Simulation summary

compound; system; theory; remark; result
Cl atom adsorbed on Ir(111) at an AlCl precoverage of 4.8 nm⁻²; supercell area of 1.03 nm²; r²SCAN+rVV10//rev-vdW-DF2; the same calculation in rev-vdW-DF2 missed its lab check on clean surfaces; "ΔE_ads (negative for stable adsorption) -3.16 eV; ΔΔE_ads vs. clean surface (positive = weaker binding) 0.24 eV"
AlH(CH3)2* → AlH(CH3)* + CH3* on the (110) face of NiAl, Al/Ni-terminated, with 7.5 Cl nm⁻² preadsorbed; supercell area of 0.94 nm²; rev-vdW-DF2; this method missed its lab check on clean surfaces' barriers; "E_a,rev (from separately adsorbed products) 0.78 eV; apparent activation energy relative to the gas-phase reactant -1.29 eV; coverage-induced shift of the transition-state energy from its clean-surface value, both relative to the gas phase 0.11 eV"
gallium zinc oxide (amorphous, 1 Ga per 2 Zn); "O atom (bonded to 1 Ga and 2 Zn; to 1 Ga and 3 Zn without the defect; 3.02 Å from the defect) at an O vacancy holding one H (charge -1; as H on metal; the missing O was bonded to 1 Ga and 3 Zn; nearest metals Zn at 1.8 Å, Zn at 1.9 Å, Zn at 1.9 Å, Ga at 2.3 Å and Zn at 3.2 Å)"; HSE06 on r²SCAN geometries; "such values missed their lab check; a learned potential made the glass; metals trap two of the electrons, and in HSE06 such forms are almost never as stable as charge +1"; NQCC C_Q for ¹⁷O 4.58 MHz
perovskite-type SrTiO3/SrHfO3 superlattice with (001) interfaces; 3/1 superlattice, fully relaxed, space group Pc, pseudocubic axes with a ≤ b; LDA; "not checked against measurements; functionals disagree on how polar it is; the cell is polar, so this may be a frozen ferroelectric's response; omits the quantum motion that keeps real SrTiO3 non-polar"; polarization estimated from nominal ionic charges 3.4 μC/cm2